{"compound": "Hg3ZrSe2Br6", "space_group": "P21/c", "system": "(001) surface, 20.3 Å film", "method": "DFT (PBEsol)", "surface formation energy [J/m2]": 0.25}
{"compound": "Ag4Cu", "space_group": "P4/nmm", "system": "(100) surface, 8.6 Å film", "method": "HSE06 hybrid DFT", "remark": "doubtful: it includes the strain energy of another functional's geometry", "surface formation energy [J/m2]": 0.99}